With r2SCAN with HSE06 band edges, we obtain for Al incorporated on the Sn sublattice in NASICON-type RbSn2(PO4)3 (direct coordinates 0 0 0.15, Wyckoff symbol 6c) (remark: further charges may be stable) a (0/−1) defect level above the top of the valence band of 2.02 eV and a (0/−1) defect level below the bottom of the conduction band of 3.69 eV. With DD-RSH-CAM, we obtain for interstitial C in anatase TiO2 [I41/amd] (remark: further charges may be stable) a (+4/+3) defect level above the top of the valence band of 3.59 eV, a (+4/+3) defect level below the bottom of the conduction band of 1.06 eV, a (+3/+2) defect level above the top of the valence band of 4.23 eV, a (+3/+2) defect level below the bottom of the conduction band of 0.43 eV, a (+2/0) defect level above the top of the valence band of 4.46 eV and a (+2/0) defect level below the bottom of the conduction band of 0.19 eV. With DD-RSH-CAM, we obtain for a Se antisite on the Si site in tetragonal Ga2SiSe [I-42d] (remark: further charges may be stable) a (+2/0) defect level above the top of the valence band of 1.56 eV and a (+2/0) defect level below the bottom of the conduction band of 0.27 eV. Calculations on the Te vacancy in orthorhombic BaLaAuTeSe2 [Cmcm] with HSE06 (remark: further charges may be stable) yield a (+2/0) defect level above the top of the valence band of 0.32 eV and a (+2/0) defect level below the bottom of the conduction band of 1.44 eV. With r2SCAN with HSE06 band edges, we obtain for La incorporated on the Ca sublattice in orthorhombic Ca2BiVO6 [Cmc21] a (+1/0) defect level above the top of the valence band of 3.11 eV and a (+1/0) defect level below the bottom of the conduction band of 1.09 eV. Calculations on K incorporated on the Ba sublattice in trigonal BaCa2MgSi2O8 [P-3] with HSE06 (remark: further charges may be stable) yield a (0/−1) defect level above the top of the valence band of 0.79 eV and a (0/−1) defect level below the bottom of the conduction band of 6.15 eV. With HSE06, we obtain for a Mg self-interstitial in monoclinic Mg2ZnS3 [Cc] (remark: further charges may be stable) a (+2/0) defect level above the top of the valence band of 3.00 eV and a (+2/0) defect level below the bottom of the conduction band of 1.10 eV. With DD-RSH-CAM, we obtain for Hg on Cs's site in CsLiHgTe2 [I-4m2] a (+1/−1) defect level above the top of the valence band of 0.62 eV and a (+1/−1) defect level below the bottom of the conduction band of 1.33 eV. With HSE06, we obtain for interstitial H in beta-Si3N4 [P63/m] a (+1/−1) defect level above the top of the valence band of 3.33 eV and a (+1/−1) defect level below the bottom of the conduction band of 2.45 eV. Calculations on a Zn antisite on the Ag site in monoclinic AgZnGaS3 [Cm] with r2SCAN with HSE06 band edges yield a (+1/0) defect level above the top of the valence band of 1.90 eV and a (+1/0) defect level below the bottom of the conduction band of 0.03 eV. Calculations on B incorporated on the O sublattice in cubic Sc2O3 with r2SCAN with HSE06 band edges yield a (+3/+2) defect level above the top of the valence band of 3.71 eV, a (+3/+2) defect level below the bottom of the conduction band of 1.99 eV, a (0/−1) defect level above the top of the valence band of 4.17 eV, a (0/−1) defect level below the bottom of the conduction band of 1.53 eV, a (−1/−3) defect level above the top of the valence band of 5.11 eV and a (−1/−3) defect level below the bottom of the conduction band of 0.58 eV. With HSE06, we obtain for Y incorporated on the Ca sublattice in alpha-CaF2 (remark: the host may rearrange around Y_Ca(-1)) a (+1/−1) defect level above the top of the valence band of 8.80 eV and a (+1/−1) defect level below the bottom of the conduction band of 0.65 eV. With HSE06, we obtain for Gd on Sr's site in Sr5V3O12F [P63/m] (site 6h at 0.01 0.25 0.25) (remark: 4f levels left out) a (+1/0) defect level above the top of the valence band of 4.60 eV and a (+1/0) defect level below the bottom of the conduction band of 1.06 eV. Calculations on the O vacancy adjacent to the Hf vacancy in monoclinic ordered Hf0.5Zr0.5O2 [Pc] (compositionally ordered alloy) with PBE0 (remark: v_Hf–v_O(-4) may not be converged) yield a (−3/−4) defect level above the top of the valence band of 5.71 eV. Calculations on the Na interstitial adjacent to Ga incorporated on the Si sublattice in quartz (SiO2) [P3221] with r2SCAN (remark: the host may rearrange around Ga_Si–Na_i(-2); Ga_Si–Na_i(-2) may not be converged; some electrons of Ga_Si–Na_i(-2) may be the host's own) yield a (0/−2) defect level above the top of the valence band of 6.25 eV. Calculations on N on Se's site in rock-salt PbSe [Fm-3m] with HSE06 yield a (0/−1) defect level above the top of the valence band of 0.00 eV and a (0/−1) defect level below the bottom of the conduction band of 0.72 eV.